Calculated properties

[harmonic transition-state theory on r²SCAN+rVV10//rev-vdW-DF2] dissociation of adsorbed HCOOH into adsorbed COOH and H on F-precovered Ru(0001) (11.8 F atoms per nm²), periodic surface cell of 1.02 square nanometres (remark: the same calculation in rev-vdW-DF2 missed its lab check on clean surfaces' barriers; any barrier to entering the layer is left out): log10 γ (reaction probability per gas-phase collision with the surface, no blocking by the layer, 300 °C) = -4.5
[harmonic transition-state theory on r²SCAN+rVV10//rev-vdW-DF2] the reaction MoO2I2* → MoOI2* + O* on Mo(321) precovered with 5.4 I per nm², 1.11 nm² cell (remark: the same calculation in rev-vdW-DF2 missed its lab check on clean surfaces' barriers; the barrier may be far too high, as the path may not begin at the reactant's lowest pose; may be too fast, as any rise to the separated fragments isn't counted): log10 γ (reaction probability per gas-phase collision with the surface, no blocking by the layer, 300 °C) = 0.0